Computed values

According to r²SCAN, Co$_4$MnSe$_8$ (F$\bar{4}$3m) (remark: without LO-TO splitting) has a highest-frequency Γ mode without LO–TO splitting of 274 cm-1.